DFT results

According to PET-OMAD-S (machine-learned potential), lanthanum fluoride sulfide (P4/nmm) (remark: without LO-TO splitting) has a top zone-centre optical mode of 276 1/cm.
At the PBEsol level, Sc3Se2P2 (C2/m) (remark: without LO-TO splitting) shows a top zone-centre optical mode of 322 1/cm.
At the HSE06 level, ordered Ge₀.₅Sn₀.₅PbC (I-4m2) (remark: without LO-TO splitting) shows a top zone-centre optical mode of 591 1/cm.
According to MACE-MPA-0 (machine-learned potential), Y₂AgAuTe (P-6m2) (at 6 GPa) (remark: without LO-TO splitting) has a top zone-centre optical mode of 202 1/cm.
At the PBEsol level, MoSi5Sn6 (P3m1) (remark: without LO-TO splitting) shows a top zone-centre optical mode of 338 1/cm.
According to rVV10, In₂ZrBr₆ (P-3m1) (remark: without LO-TO splitting) has a top zone-centre optical mode of 214 1/cm.
At the HSE06 level, TiRh₇ (Fm-3m) (+3% biaxial strain in the (001) plane) (remark: without LO-TO splitting) shows a top zone-centre optical mode of 247 1/cm.
According to MACE-MPA-0+D3(BJ) (machine-learned potential), In4PAsSb2 (R3m) (at 1.5 GPa) (remark: without LO-TO splitting) has a top zone-centre optical mode of 299 1/cm.